First-principles data

Ni5Pd3Mn2 (P4/mmm, no. 123) by GGA-PBEsol -> average volume per atom 12.2 Å3/atom
IrZrLiSi (F-43m, no. 216) by MACE-MPA-0+D3(BJ) (machine-learned potential) -> polycrystalline shear modulus in the Voigt-Reuss-Hill approximation 89.57 GPa, VRH Young's modulus 238.3 GPa, C11 313.8 GPa, C12 194.5 GPa, C44 117.7 GPa, Poisson's ratio νH in the Hill approximation 0.330
GaRuFe (P2_1/m, no. 11) by HSE -> electronic DOS in a window of about ±0.4 eV centered on the Fermi energy 0.452 states/eV per atom, spin polarization P close to the Fermi level -22.95 %, maximum local spin moment 3.162 μB
GeSiO4 (I41md), -3% biaxial strain in the (001) plane by r²SCAN0 -> calculated direct gap Eg,dir 7.024 eV
Ni3Co5Fe2 (P3m1, no. 156), in the Ru2Co5Ni3 lattice by r²SCAN -> avg. NN distance rNN 2.490 Å, average distance from the Fe site to its 12 nearest neighbors 2.554 Å
Au5Mn2 (C2/m, no. 12), non-spin-polarized by TPSS -> electronic DOS in a window of about ±0.4 eV centered on the Fermi energy 1.072 states/eV per atom
MoMnIr6 (P-6m2) by N12 (remark: not the ground state) -> magnetization M 0.29 Bohr magnetons per atom
ZnMgCaSi2 (I-4m2, no. 119) by MACE-MPA-0 (machine-learned potential) -> C44 26.94 GPa, Poisson's ratio νH in the Hill approximation 0.264, aggregate compressional wave velocity VP 5.603 km s⁻¹, S-wave velocity of the polycrystalline material 3.172 km s⁻¹, Debye characteristic temperature from elastic data 389.1 K
Cu2MnSiSSe3 (Cm), on the lattice of Cu2CdSiSSe3 by r²SCAN -> polycrystalline shear modulus in the Voigt-Reuss-Hill approximation 27.05 GPa, VRH Young's modulus 70.58 GPa, maximum local spin moment 4.395 μB, Poisson's ratio νH in the Hill approximation 0.304, aggregate compressional wave velocity VP 4.566 km s⁻¹, S-wave velocity of the polycrystalline material 2.420 km s⁻¹
Mn3AuN (P-4m2), +3% biaxial strain in the (110) plane by MACE-MPA-0 (machine-learned potential) -> strain energy 16.96 meV/atom, average in-plane stress (tensile positive) 6.915 GPa
MnVZr2Ge2 (P-4m2, no. 115) by MACE-MPA-0 (machine-learned potential) -> bulk modulus B0 136 GPa
PtRhV4 (F-43m, no. 216), (001) plane strained biaxially by +3.6% by r²SCAN (remark: doubtful) -> strain energy 27.12 meV/atom